Computed values

wurtzite Ga$_{0.67}$Sc$_{0.33}$N(0001) film sandwiched between V-terminated VN(111) electrodes under short-circuit conditions, 8 cation planes thick, ordered alloy with zigzag chains of the rarer cation, rock-salt VN strained to fit the film, single domain, planes counted from the interface that the polarization points away from; r2SCAN+rVV10 (remark: not checked against measurements; an interface reacted); density of states at the Fermi level in cation plane 1 0.084 per eV per cation; density of states at the Fermi level in cation plane 2 0.021 per eV per cation; density of states at the Fermi level in cation plane 3 0.0024 per eV per cation; density of states at the Fermi level in cation plane 4 0.00076 per eV per cation; density of states at the Fermi level in cation plane 5 0.0016 per eV per cation; density of states at the Fermi level in cation plane 6 0.017 per eV per cation